## amorphous HfO2 with 6.7 OH per 100 Å², then with 6.7 OH per 100 Å² replaced by F, recoil ejection of HfF4 from the surface, Hf at z_top − 1.90 Å (z_top = highest atom), HfF4 kicked as one unit along the outward normal with its shared ligands, bonded to the surface via 2 Hf-O and 3 F-Hf, A = 1.19 nm², T = 0 K, 11.78 eV recoil, single trajectory
r2SCAN molecular dynamics results
remark: may be off, as the trajectory didn't conserve energy well; a learned potential made the glass
greatest force pulling the HfF4 back: 6.70 eV/Å
rise of the HfF4 at the greatest force: 0.57 Å
angle of its flight from the normal (as the HfF4 comes clear): 50 degrees
kinetic energy of its lateral motion (as the HfF4 comes clear): 0.60 eV
kinetic energy of its rotation and vibration (as the HfF4 comes clear): 1.08 eV
kinetic energy of the slab (as the HfF4 comes clear): 1.52 eV